DFT results

Task: estimate the r2SCAN+rVV10 result for Cmcm ScSi (010) covered by Pm-3m TmMg (110).
Answer: work of interfacial separation 1.73 J m-2, minimum atom–atom distance between film and substrate 2.93 angstrom and contact potential difference (CPD) 1.21 eV

Q: What does r2SCAN+rVV10 give for Pnma SnSe (100) covered by I4/mmm Sr4P2O (101)?
A: The work of interfacial separation is 0.896 J m-2, the minimum atom–atom distance between film and substrate is 2.61 angstrom and the potential step due to the interface dipole is -2.03 eV.